bare Si(100), with buckled dimers (p(2×2)) versus methylated amorphous SiO2 (a model of SiOCH), with 2.8 Si-CH3 and 1.4 OH per nm², initial uptake of methylsilane with no inhibitor, precursor at 10 Pa by transition-state theory on HSE06-D3(BJ)//r²SCAN+rVV10 (no better than guessing on published processes) (remark: r2SCAN+rVV10 missed its lab check on sticking probabilities; first steps on ideal surfaces, not a film's selectivity; one patch of a glass that a learned potential made; the limits are for a further step that takes 1 s or no time; the slab may have a lower form; this approach missed its lab check on selectivity; uptake on bare Si may be too low) => lower-limit uptake-rate ratio of bare silicon to SiOCH at 600 °C (log10 scale) 7.9, upper-bound log10 relative uptake rate on clean, unpassivated Si with respect to SiOCH at 600 °C 8.9